{"compound": "TlAgS", "space_group": "Pnma", "system": "(001) surface", "method": "r2SCAN", "surface energy per unit area [J/m²]": 0.25}
{"compound": "Ca35WN12Te18", "space_group": "P1, triclinic", "system": "(1-20) slab", "method": "r2SCAN+rVV10", "surface energy per unit area [J/m²]": 0.79}
{"compound": "Sn4OF6", "space_group": "P212121, orthorhombic", "system": "(011) slab", "method": "r2SCAN", "surface energy per unit area [J/m²]": 0.18}
{"compound": "GdPt2Zn3", "space_group": "P6/mmm, hexagonal", "system": "(30-31) slab", "method": "r2SCAN", "surface energy per unit area [J/m²]": 1.41}
{"compound": "La5IrAu2", "space_group": "Pbam, orthorhombic", "system": "(210) slab", "method": "r2SCAN+rVV10", "surface energy per unit area [J/m²]": 0.96}
{"compound": "Be8Cd7PbSn16P32", "space_group": "P-4, tetragonal", "system": "(001) slab", "method": "r2SCAN", "surface energy per unit area [J/m²]": 0.79}
{"compound": "TiRhGe", "space_group": "Ima2, orthorhombic", "system": "(231) slab", "method": "r2SCAN", "surface energy per unit area [J/m²]": 1.67}
{"compound": "CeCuAsH", "space_group": "P4/nmm, tetragonal", "system": "(101) slab", "method": "r2SCAN", "surface energy per unit area [J/m²]": 1.08}